DFT results

Task: estimate the r2SCAN meta-GGA result for hexagonal MnIn (space group P6/mmm) (uniaxial strain ε = -1% along [11-20]).
Answer: volume 21 Å3/atom

Task: estimate the r2SCAN meta-GGA result for In4BNP4 (space group Cm).
Answer: volume 20 Å3/atom

Task: estimate the GGA-PBEsol result for Mg3Zn3Se5Te (space group P3m1).
Answer: volume 25 Å3/atom

Task: estimate the r2SCAN meta-GGA result for orthorhombic InGa2AlAs4 (space group Amm2) (uniaxial strain ε = -3% along [100]).
Answer: volume 24 Å3/atom